DFT results

compound; case; functional; remark; binding energy E_b of the hafnium 4f7/2 level with respect to the vacuum level of the surface without adsorbates (calibrated to one measured line) [eV]
bare Ge(100), with buckled dimers (p(2×2)); "Hf atom (in C6H18HfN3; bonded to 2 N and 2 H, and to 2 Ge of the surface) of the adsorbed product of the step Hf(NMe2)3* → Hf(NMe2)2* + NMe2* (earlier: Hf(NMe2)4 dissociates at its bond to NMe2), coverage 0.78 per nm²"; r2SCAN ΔSCF on r2SCAN+rVV10 geometries; "its lab check passed, but had no case like this; its calibration, in a metal, may not carry over; the product may have lower forms; less sure, as electrons probably drifted into a level that the hole pulls down; less sure for a transition metal in a compound"; 20.86